Calculated properties

Task: estimate the r²SCAN result for lithium aluminum fluoride (Li3AlF6) (Pna21).
Answer: energy above hull 0.0 meV/atom, cohesive energy 4.83 eV/atom and density 2.87 g/cm³

Task: estimate the HSE06 result for chromium niobium fluoride (CrNbF6) (I4/mmm).
Answer: theoretical least direct gap 2.50 eV

Task: estimate the r2SCAN+rVV10 result for C12H14AgF6N6P (C2/c).
Answer: electrons per atom (filled shells, N 2p) 3.3, band centre from the valence band top (filled shells, N 2p) -4.97 eV, electrons per atom (filled shells, H 1s) 0.7, band centre from the valence band top (filled shells, H 1s) -6.24 eV, electrons per atom (filled shells, F 2p) 5.6 and band centre from the valence band top (filled shells, F 2p) -5.63 eV

Task: estimate the r2SCAN+rVV10 result for calcium cadmium antimonide (CaCd2Sb2) (P-3m1).
Answer: mean Bader charge (Ca) 1.43 e, mean Bader charge (Cd) 0.36 e and mean Bader charge (Sb) -1.08 e

Q: What does r2SCAN+U shifted to the HSE06 gap give for nickel protactinium iridium oxide (NiPaIrO6) (P42nm)?
A: The refractive index at long wavelengths is 2.62, the electronic permittivity is 6.88, the refractive index at 589 nm is 3.03, the birefringence at long wavelengths is 0.017, the birefringence at 589 nm is 0.015 and the onset of direct absorption at 1 per μm is 1.67 eV.

Q: What does r²SCAN give for NbMnFeAl intermetallic (F-43m)?
A: The shear modulus is 66.8 GPa, the Young's modulus is 174 GPa, the Poisson ratio is 0.30, the density is 6.60 g/cm³, the hydrostatic bulk modulus is 144 GPa and the universal anisotropy index is 1.8.

Task: estimate the r²SCAN result for Au3Al2 intermetallic (Pnma).
Answer: states at Fermi level with spin-orbit coupling 0.21 per eV per atom

Task: estimate the r²SCAN result for lanthanum platinum arsenide (LaPt3As) (I4mm).
Answer: permittivity at 633 nm (ε1) 1.8 and permittivity at 633 nm (ε2) 10

Q: What does r²SCAN give for molybdenum carbide (Mo2C) (R-3m)?
A: The interband ε2 (0.5 eV) is 40, the interband ε2 (0.75 eV) is 32, the interband ε2 (1 eV) is 28, the interband ε2 (1.25 eV) is 24, the interband ε2 (1.5 eV) is 29 and the interband ε2 (2 eV) is 16.

Q: What does r2SCAN+rVV10 give for NbTlH2Cl8 (P-1)?
A: The field gradient Vzz (Tl) is -2.46 ×10²¹ V/m², the field gradient's asymmetry (Tl) is 0.74, the field gradient Vzz (Nb) is 3.05 ×10²¹ V/m², the field gradient's asymmetry (Nb) is 0.73, the quadrupole coupling size (Nb) is 23.6 MHz and the highest NQR line (Nb) is 3.76 MHz.

Q: What does r2SCAN+rVV10 give for C10H14N2O2S (P-1)?
A: The volume is 9 Å³ per atom.

Task: estimate the r²SCAN result for Sr2Cu3GaAl4 (P-4m2).
Answer: interband ε2 (3 eV) 8.4 and interband ε2 (5 eV) 5.2